DFT results

formula & symmetry & case & method & result \\
\hline
SnMo$_4$V & Cmmm & - & r²SCAN & maximum distance from Mo to its first-shell neighbors 3.277 Å \\
Mo$_{14}$NbCu & Cmmm & under 2 GPa & r²SCAN & maximum distance from Mo to its first-shell neighbors 3.192 Å; volumetric strain -0.757 % \\
Pt$_6$Co$_5$Mo & Immm & - & GGA-PBEsol & maximum distance from Mo to its first-shell neighbors 2.674 Å \\
B19 RhMo & Pmma & biaxial ε$_∥$ = -1%, (100) plane & r²SCAN & maximum distance from Mo to its first-shell neighbors 2.758 Å; lattice strain Δd/d$_0$ of the (100) planes 0.653 % \\
Re$_2$Mo$_2$S$_5$TeSe$_2$ & Pm & [100] axis strained uniaxially by +1% & r2SCAN+D3(BJ) & maximum distance from Mo to its first-shell neighbors 2.725 Å; strain averaged over the two transverse directions -0.176 % \\
Mo$_2$WTe$_6$ & C2/m & biaxial ε$_∥$ = -1.2%, (001) plane & r2SCAN+rVV10 & maximum distance from Mo to its first-shell neighbors 3.137 Å; lattice strain Δd/d$_0$ of the (001) planes 0.679 % \\
MnP-type molybdenum monoarsenide & - & biaxial ε$_∥$ = -1%, (001) plane & r²SCAN & maximum distance from Mo to its first-shell neighbors 2.686 Å; lattice strain Δd/d$_0$ of the (001) planes 0.870 % \\
molybdenum diarsenide & C2/m & biaxial ε$_∥$ = -1%, (010) plane & r²SCAN & maximum distance from Mo to its first-shell neighbors 3.351 Å; lattice strain Δd/d$_0$ of the (010) planes 0.727 % \\
CoMoNb & Cm & under 5 GPa & r²SCAN & maximum distance from Mo to its first-shell neighbors 3.055 Å; volumetric strain -2.188 % \\
Mo$_6$Ta$_5$Nb & Immm & - & r²SCAN & maximum distance from Mo to its first-shell neighbors 2.794 Å \\
IrCo$_3$Mo$_4$ & Pmm2 & under 2 GPa & r²SCAN & maximum distance from Mo to its first-shell neighbors 2.743 Å; volumetric strain -0.679 % \\
Co$_3$MoW$_2$ & Pmm2 & biaxial ε$_∥$ = +2.4%, (010) plane & r²SCAN & maximum distance from Mo to its first-shell neighbors 2.988 Å; lattice strain Δd/d$_0$ of the (010) planes -3.366 % \\
Cr4Mo3 & C2/m & +1.5% biaxial strain in the (001) plane & r²SCAN & maximum distance from Mo to its first-shell neighbors 3.041 Å; lattice strain Δd/d$_0$ of the (001) planes -1.206 % \\
InMo$_3$Cr$_2$V$_6$ & Immm & under 3 GPa & r²SCAN & maximum distance from Mo to its first-shell neighbors 3.043 Å; volumetric strain -1.370 % \\
Mo$_3$Ti$_4$ & C2/m & biaxial ε$_∥$ = +1.5%, (100) plane & r²SCAN & maximum distance from Mo to its first-shell neighbors 2.793 Å; lattice strain Δd/d$_0$ of the (100) planes -1.683 % \\
Co$_5$Mo & Cmmm & biaxial ε$_∥$ = -3%, (100) plane & r²SCAN & maximum distance from Mo to its first-shell neighbors 2.578 Å; lattice strain Δd/d$_0$ of the (100) planes 3.632 % \\